Ba4AuN (Cmcm); r²SCAN; bulk elastic modulus 15 GPa
La2GeTe (R-3m); r2SCAN+rVV10; bulk elastic modulus 57 GPa
tetragonal Sr2ZrRh4Sb3 (P-4m2, #115); r²SCAN; bulk elastic modulus 108 GPa
orthorhombic AgNiPdO4 (Imma, #74); r2SCAN+U; bulk elastic modulus 150 GPa
orthorhombic Pd4SnSb3 (Imm2, #44); r²SCAN; bulk elastic modulus 117 GPa
Ti3Co5 (Cmmm); r²SCAN; bulk elastic modulus 172 GPa
monoclinic Sr2HfVO6 (C2/m, #12); r2SCAN+U; bulk elastic modulus 174 GPa
Ba3ThSe7 (Imm2); r2SCAN+rVV10; bulk elastic modulus 44 GPa
rhombohedral Ba2Mg12Al5 (R-3m, #166); r²SCAN; bulk elastic modulus 40 GPa
tetragonal Ba5Pd2Bi (I4/mcm, #140); r²SCAN; bulk elastic modulus 24 GPa
RhI3 (C2/m); r2SCAN+rVV10; bulk elastic modulus 22 GPa
triclinic C12H28N4O2P2 (P-1, #2); r2SCAN+rVV10; bulk elastic modulus 11 GPa
tetragonal SrAu2Zn9 (I41/amd, #141); r²SCAN; bulk elastic modulus 90 GPa
tetragonal Ti2ReB2 (P4/mbm, #127); r²SCAN; bulk elastic modulus 263 GPa
tetragonal SrAg6Ga2 (P4/mmm, #123); r²SCAN; bulk elastic modulus 72 GPa
cubic VFeRuGa (F-43m, #216); r²SCAN; bulk elastic modulus 194 GPa